Computed values

- monoclinic HfO2(-111) hydroxylated to 2.3 bridged and 2.3 terminal OH groups/nm², Hf atom (in C7H11HfN; bonded to N and 5 C, and to 4 O of the surface) of the adsorbed product of the step O-H* + O-Hf(C5H5)(NMe2)2* → (O)2Hf(C5H5)(NMe2)* + HNMe2 (earlier: HfCp(NMe2)3 binds at O-H and loses NMe2 as HNMe2), coverage 0.76 per nm²: PBEsol ΔSCF on r²SCAN+rVV10 geometries (remark: its lab check passed, but had no case like this; the product may have lower forms; less sure for a transition metal in a compound) Hf 4f7/2 CLS relative to the substrate component -0.43 eV